Q: What does DFT-r2SCAN give for Sr2ZnGeSi2 (space group P63/mmc)?
A: The ε_2 at 3 eV excluding the intraband (Drude) term is 16 and the ε_2 at 5 eV excluding the intraband (Drude) term is 6.0.

Task: estimate the DFT-r2SCAN result for CuPt4Y (space group F-43m).
Answer: ε_2 at 0.5 eV excluding the intraband (Drude) term 40, ε_2 at 0.75 eV excluding the intraband (Drude) term 41, ε_2 at 1 eV excluding the intraband (Drude) term 44, ε_2 at 1.25 eV excluding the intraband (Drude) term 40, ε_2 at 1.5 eV excluding the intraband (Drude) term 25 and ε_2 at 2 eV excluding the intraband (Drude) term 24